First-principles data

a ferroelectric o-phase (Pca21) Hf0.5Zr0.5O2 (001) layer between two grounded Mo (110) contacts (8 cation planes thick, ordered alloy, bcc Mo strained to fit the film, abrupt single-domain model, polarization counted from cubic fluorite, with Zr in place of all the outermost cations at its top interface, polarized away from the top interface, at the interface that the polarization points away from) was studied in r2SCAN+rVV10 (remark: not checked against measurements), where its density of atomic contacts across the interface between film-side O and electrode-side Mo equals 17.7 per nm², its smallest interatomic separation between film-side O and electrode-side Mo equals 2.06 angstrom, its mean interfacial bond length between film O and electrode Mo equals 2.16 angstrom, its density of atomic contacts across the interface between film-side Zr and electrode-side Mo equals 27.8 per nm², its smallest interatomic separation between film-side Zr and electrode-side Mo equals 2.99 angstrom and its mean interfacial bond length between film Zr and electrode Mo equals 3.41 angstrom.